First-principles data

Task: estimate the TASK on r2SCAN geometries result for tetragonal SnO₂ (P42/mnm) with 6.25% of the Sn atoms replaced by Mo (1.7×10²¹ cm⁻³) (neutral dopants arranged periodically, fixed undoped r2SCAN cell, without spin-orbit interaction) (remark: not checked against measurements).
Answer: calculated mean energy of the lowest majority-spin Mo d level in the gap (above the valence band edge) 1.57 eV, calculated bottom of the lowest majority-spin Mo d level in the gap (above the valence band edge) 1.50 eV, calculated top of the lowest majority-spin Mo d level in the gap (above the valence band edge) 1.63 eV, filling of the lowest majority-spin Mo d level in the gap 100 % and share on Mo of the lowest majority-spin Mo d level in the gap 77 %

Task: estimate the r2SCAN meta-GGA result for monoclinic Ga₂O₃ (β phase, C2/m) with a substitutional Mo density of 9.5×10²⁰/cm³ (2.5% of the Ga lattice sites) (periodically repeated neutral dopants, site with 6 O neighbors, r2SCAN lattice constants of the pristine host, no SOC) (remark: not checked against measurements).
Answer: calculated mean energy of the lowest majority-spin Mo d level in the gap (above the valence band edge) 2.30 eV, calculated bottom of the lowest majority-spin Mo d level in the gap (above the valence band edge) 2.28 eV, calculated top of the lowest majority-spin Mo d level in the gap (above the valence band edge) 2.30 eV, filling of the lowest majority-spin Mo d level in the gap 100 % and share on Mo of the lowest majority-spin Mo d level in the gap 82 %

Task: estimate the r2SCAN meta-GGA result for monoclinic Ga₂O₃ (β phase, C2/m) with a substitutional Mo density of 6.3×10²⁰/cm³ (1.67% of the Ga lattice sites) (periodically repeated neutral dopants, site with 6 O neighbors, r2SCAN lattice constants of the pristine host, no SOC) (remark: not checked against measurements).
Answer: calculated mean energy of the lowest majority-spin Mo d level in the gap (above the valence band edge) 2.27 eV, calculated bottom of the lowest majority-spin Mo d level in the gap (above the valence band edge) 2.27 eV, calculated top of the lowest majority-spin Mo d level in the gap (above the valence band edge) 2.27 eV, filling of the lowest majority-spin Mo d level in the gap 100 % and share on Mo of the lowest majority-spin Mo d level in the gap 82 %